First-principles data

PET-OMAD-S+D3(BJ) (machine-learned potential) run on CdZnGe4O10 (space group #38) (remark: doubtful: it relaxed to a cell whose proportions differ from the given one's by over 8%) finished: mean atomic volume = 11.1 Å3/atom
WC run on Ti2SiGe (space group Pmma), -1% biaxial strain in the (010) plane finished: D(E) averaged from about 0.2 eV below to about 0.2 eV above E_F = 0.507 states/eV per atom
DFT-LDA run on Ru9Rh (space group #187), biaxially strained by -3% in the (0001) plane finished: D(E) averaged from about 0.2 eV below to about 0.2 eV above E_F = 0.799 states/eV per atom
revTPSS run on VTaO4 (space group #36) finished: total magnetic moment per atom = 0.33 Bohr magnetons per atom
GGA-PBEsol run on wurtzite AlN (space group P63mc), +1% uniaxial strain along [0001] finished: orientationally averaged effective hole mass (harmonic average) = 0.640 m_0, strain energy = 1.007 meV atom⁻¹, uniaxial tensile stress (negative in compression) = 3.079 GPa
rigid-ion Morse (force field) run on SnGe2SiO8 (space group #47) finished: shear modulus (VRH average) = 127.9 GPa, Hill Young's modulus E_H = 331.4 GPa, ν_H = 0.295, longitudinal wave velocity of the polycrystalline aggregate = 8.600 km/s, transverse wave speed c_T in a polycrystalline solid = 4.637 km/s, Debye temperature from elastic wave velocities = 720.9 K
GGA-PBEsol run on AgCuO (space group #67) finished: mean atomic volume = 14.6 Å3/atom
DFT-LDA run on Y3Sc2In3N8 (space group #8) finished: mean atomic volume = 12.7 Å3/atom